Simulation summary

Co8 Si1 (I4/mmm, #139) by r2SCAN meta-GGA -> incompressibility 202 GPa
Cu3 O4 (C2/m, #12), (100) surface, slab: large by r2SCAN meta-GGA -> F adsorption energy (r2SCAN) 2.22 eV
MgIr2PtGaGe (Pnma), (001) surface by r2SCAN meta-GGA -> work function Φ 4.45 eV
Co1 P1 Re1 (Pnma, #62) by r2SCAN meta-GGA -> G 136 GPa, Young's modulus of elasticity 352 GPa
Zn3Re4Si5O6N10 (R3m), no spin by r2SCAN meta-GGA -> calculated density 8.00 g/cc, cohesion energy 5.51 eV per atom
Hf1 Ni2 Zr2 (C2/m, #12) by r2SCAN meta-GGA -> calculated density 8.90 g/cc, formation energy with respect to competing phases 28 meV per atom, cohesion energy 5.76 eV per atom, DOS at E_F 0.77 per eV per atom
Hf1 In4 Lu15 N20 (R3m, #160) by r2SCAN meta-GGA -> cell volume per atom 13.0 A^3/atom
Cd1 O3 Zr1 (R-3, #148) by HSE06 hybrid DFT -> calculated band gap E_g 4.77 eV